Calculated properties

LaGaTeO6 in P312, temperature: 300 by r2SCAN meta-GGA -> c-axis lattice thermal conductivity at 300 K from the Boltzmann transport equation with r2SCAN 6.49 W/(m·K)
B3 ZnO, temperature: 300, grain: 20 by r2SCAN meta-GGA -> c-axis lattice thermal conductivity at 300 K from the Boltzmann transport equation with r2SCAN 53.01 W/(m·K) [expt.: ZnO (P63mc): thermal conductivity = 54 W/(m K) (single crystal, along c, 300 K)]
CuAu$_{2}$TaTe$_{4}$ in No. 111, temperature: 300 by r2SCAN meta-GGA -> c-axis lattice thermal conductivity at 300 K from the Boltzmann transport equation with r2SCAN 2.32 W/(m·K)
WMoSe2S2 in Pmc21, temperature: 300 by r2SCAN+rVV10 -> c-axis lattice thermal conductivity at 300 K from the Boltzmann transport equation with r2SCAN 3.32 W/(m·K)